formula  case  functional  remark  result
amorphous mixed oxide of indium, gallium and zinc in the atomic proportions 3:1:1  In atom (bonded to 5 O; to 6 O without the defect; 3.78 Å from the defect) at an O vacancy holding one H (charge +1; as H on metal; the missing O was bonded to 3 In and 1 Ga; nearest metals Ga at 1.7 Å, In at 2.3 Å, In at 2.6 Å, In at 2.7 Å and In at 3.3 Å)  r²SCAN  such values missed their lab check, which had only other elements; a learned potential made the glass  QCC C_Q for In-115 223 MHz; asymmetry parameter η of the electric field gradient tensor 0.71
Cu-doped Al Σ5 (210)[001] symmetric tilt grain boundary (fcc)  one solute atom per 0.89 nm²  r²SCAN  this method missed its lab check  impurity segregation energy from substitutional solution in bulk aluminum, energetically most favourable site (negative if bound) -0.57 eV